Simulation summary

According to r²SCAN, kesterite-type Cu2ZnGeS4 (uniaxial [110] strain of -1%) has an average volume per atom of 18.4 Å³ per atom.
According to PET-OMat-S (machine-learned potential), Sn5S4Se (space group I4/m) has a lowest optical-branch frequency at the BZ center (negative for an imaginary mode) of -56.96 cm⁻¹.
According to LDA, TiPtAl2 (space group P4/mmm) has a ΔEf of -0.73 eV atom⁻¹.
According to HSE06, WTi5Al2 (space group P-4m2) (remark: doubtful) has an average volume per atom of 16.5 Å³ per atom.
According to PBEsol, Ta2NbC3 (space group I4/mmm) has a density of states N(E) averaged over approximately EF ± 0.4 eV of 0.306 states/eV per atom and an energy relative to the Cmcm ordering of -1.325 meV/atom.
At the HSE12 level, BeHgC2N4 (space group C222) shows a calculated Eg (direct) of 4.091 eV.
At the PET-OMAD-S (machine-learned potential) level, LaSc6GaN8 (space group C2/m) shows an average volume per atom of 11.9 Å³ per atom.
According to r²SCAN, In2AlTe4 (space group I-4) has an average volume per atom of 36.5 Å³ per atom.
At the r2SCAN+D3(BJ) level, WSSe (space group P-6m2) (+1% biaxial strain in the (0001) plane, other dimensions held) shows an electron effective mass m* of 0.41 m0.
According to r²SCAN, In9SnBi2 (space group P4/mmm) ((001) plane strained biaxially by -0.5%) has a density of states N(E) averaged over approximately EF ± 0.4 eV of 0.478 states/eV per atom.
According to SevenNet-0 (machine-learned potential), BaTa4C6 (space group P4/mmm) has a lowest optical-branch frequency at the BZ center (negative for an imaginary mode) of 54.43 cm⁻¹.
At the SevenNet-l3i5+D3(BJ) (machine-learned potential) level, CdAl2O4 (space group P21/m) shows a bulk modulus B of 134 GPa.
At the r²SCAN level, InAl2BSb4 (space group P-4m2) shows a ΔEf of 0.05 eV atom⁻¹.
According to HSE06, Eu2H3F (space group P-3m1) has a ΔEf of -1.38 eV atom⁻¹.
At the r2SCAN-L level, KCd2Ge2As3 (space group R-3m) (remark: doubtful: it includes the strain energy of another functional's geometry) shows a ΔEf of -0.04 eV atom⁻¹.
According to r²SCAN, Nb7Co6 mu phase has a lattice parameter along the a axis of 4.952 Å, a cell parameter along the c axis of 25.84 Å, a ρ_calc of 9.110 g/cm^3, an avg. NN distance rNN of 2.529 Å, a distance from niobium to the closest atom in its first coordination shell of 2.500 Å and a maximum distance from Nb to its first-shell neighbors of 3.145 Å.